First-principles data

ωB97M(2) with measured sublimation enthalpies run on reaction Mo(N(CH3)2)4(g) + 2 NH3(g) → Mo(s) + 2 CH3NCH2(g) + 4 CH3NH2(g) (remark: the same calculation in ωB97M-V missed its lab check) finished: reaction enthalpy at 298 K = 0.58 eV
ωB97M(2) with measured sublimation enthalpies run on the reaction Ru(chd)(CO)3(g) + 3/2 O2(g) → Ru(s) + C6H6(g) + 3 CO2(g) + H2(g), chd: 1,3-cyclohexadiene (remark: the same calculation in ωB97M-V missed its lab check) finished: reaction enthalpy at 298 K = -6.71 eV
ωB97M-V with measured sublimation enthalpies and rev-vdW-DF2's formation energy of the solid run on overall reaction MoF₅(g) + (13/2) SiHCl₃(g) = MoSi₂(s) + (13/4) SiCl₄(g) + (5/4) SiF₄(g) + (13/2) HCl(g) (remark: this method missed its lab check) finished: reaction enthalpy at 298 K = -3.61 eV
CCSD(T) with measured sublimation enthalpies run on reaction 1/2 [RhCl(PF3)2]2(g) + 1/4 CH3OH(g) → Rh(s) + 2 PF3(g) + 1/4 CO(g) + HCl(g) finished: reaction enthalpy at 298 K = 1.16 eV
ωB97M-V with measured sublimation enthalpies run on reaction Ir(acac)3(g) + 5/8 chd(g) → Ir(s) + 9/8 C6H6(g) + 29/8 CH3CHO(g) + 19/8 CH2CO(g), acac: acetylacetonate, chd: 1,3-cyclohexadiene (remark: this method missed its lab check) finished: reaction enthalpy at 298 K = 3.74 eV
ωB97M(2) with measured sublimation enthalpies and rev-vdW-DF2's formation energy of the solid run on reaction Co(iPr-amd)2(g) + 2 SiH3CH3(g) → CoSi2(s) + 2 CH3CCH(g) + 4 CH3CN(g) + 2 C2H4(g) + 9 H2(g), iPr-amd: N,N'-diisopropylacetamidinate (remark: the same calculation in ωB97M-V missed its lab check) finished: reaction enthalpy at 298 K = 9.21 eV
ωB97M-V with measured sublimation enthalpies and rev-vdW-DF2's formation energy of the solid run on reaction Ti(N(CH3)2)2Cl2(g) + 3/2 Si2H6(g) → TiSi2(s) + 2 CH3NCH2(g) + SiCl2(g) + 11/2 H2(g) (remark: this method missed its lab check) finished: reaction enthalpy at 298 K = 2.58 eV
ωB97M(2) with measured sublimation enthalpies and rev-vdW-DF2's formation energy of the solid run on the reaction 3 Al(CH3CH(CH2)CH3)3(g) + Ir(CH2CHCH2)(CO)3(g) → IrAl3(s) + 9 CH3C(CH2)CH3(g) + 3/2 C2H2(g) + 3 CO(g) + 11/2 H2(g) (remark: the same calculation in ωB97M-V missed its lab check) finished: reaction enthalpy at 298 K = 8.45 eV